Calculated properties

fluorine-terminated (0001) surface of α-quartz SiO2 (9.7 F atoms per nm²), etch step (*O)2SiF2 + H2O(g) → (*O)SiF2(OH) + *OH (H2O breaking the Si-O back bond), 1.44 nm² cell
functional: transition-state theory on r2SCAN+rVV10
remark: this method missed its lab check on barriers; a higher saddle may lie on the way
common logarithm of the rate in s⁻¹ per empty site for crossing the barrier from the gas at 1 Torr and 25 °C: -10.6
common logarithm of the rate in s⁻¹ per empty site for crossing the barrier from the gas at 1 Torr and 250 °C: -5.3
common logarithm of the rate in s⁻¹ per empty site for crossing the barrier from the gas at 1 Torr and 600 °C: -2.3
log base 10 of the per-second reaction rate constant of the adsorbed species at 25 °C: -6.1
log base 10 of the per-second reaction rate constant of the adsorbed species at 250 °C: 1.3
log base 10 of the per-second reaction rate constant of the adsorbed species at 600 °C: 5.2

amorphous Si2N2O with 1.7 NH2, 3.4 OH and 3.4 NH per nm², reaction Ru(tmm)(CO)3 → Ru(tmm)(CO)2* + CO (Ru(tmm)(CO)3 = tricarbonyl(trimethylenemethane)ruthenium) at a full inhibitor layer of (dimethylamino)trimethylsilane (bound by SiMe3(NMe2) + H* → SiC3H9* + C2H7N; 2.5 per nm²), 1.18 nm² cell
functional: HSE06-D3(BJ)//r2SCAN+rVV10
remark: not checked against measurements; a spectator ligand has slipped on or left its metal; its edge-sharing tetrahedra may be unusually reactive; one patch of a glass that a learned potential made; the slab has a lower form
reaction energy to the adsorbed products, relative to the separated reactants: 2.10 eV
overall reaction energy, separated reactants to separated products: 2.24 eV

amorphous InGaZnO4 of low density (5.24 g/cm³), O atom (neighbours Ga at 1.93 Å (which has 5 O), In at 2.15 Å (4 O), In at 2.19 Å (6 O), In at 2.21 Å (5 O); 3.16 Å from the defect) at an O vacancy (charge +1; the missing O was bonded to 1 In, 1 Ga and 1 Zn; nearest metals In at 2.3 Å, Zn at 2.6 Å, Zn at 2.8 Å, Ga at 2.9 Å and In at 3.1 Å)
functional: r²SCAN
remark: a learned potential made the glass; it may ionize in a larger cell; this form is never the stable one in HSE06
s-like net spin within the atom's PAW radius: 0.010 electrons
atomic p spin population (PAW sphere): 0.041 electrons

a shorted capacitor of polar (Pca21) Hf0.5Zr0.5O2 (111) between Ru(0001) electrodes, 6 cation planes thick, ordered alloy, hcp Ru strained to fit the film, abrupt single-domain model, polarization counted from cubic fluorite, with 1/2 O added and 1/2 H added for each outermost cation at its top interface
functional: r2SCAN+rVV10
remark: not checked against measurements
change in mean electron barrier of both interfaces on polarization reversal (Pup − P_down): 0.10 eV
[E(P↑) − E(P↓)]/A: -0.55 J/m^2
voltage on the top electrode that equalizes the depths of the two ferroelectric wells, to first order: 0.75 V